Simulation summary

amorphous SiO₂ slab with 2.1 –OSiMe3/nm² and 2.1 OH/nm² on its surface, C atom (in C7H6O; bonded to H and 2 C; one of 5 alike) of reacted benzaldehyde (turned into C8H9O (with CH3 from the slab, on Si)), surface concentration Γ = 0.69 nm⁻²
functional: r2SCAN ΔSCF on r2SCAN+rVV10 geometries
remark: not checked against measurements; one small patch, and a learned potential made the glass; the surface is metastable, as it has a lower form; other products may be lower
core-level C 1s binding-energy shift (relative to C bonded to H and 2 C in gaseous benzaldehyde, a mean over 5 such atoms): -1.48 eV
initial-state part of the C 1s shift (relative to C bonded to H and 2 C in gaseous benzaldehyde, a mean over 5 such atoms): -0.79 eV
final-state (screening) part of the C 1s shift (relative to C bonded to H and 2 C in gaseous benzaldehyde, a mean over 5 such atoms): -0.69 eV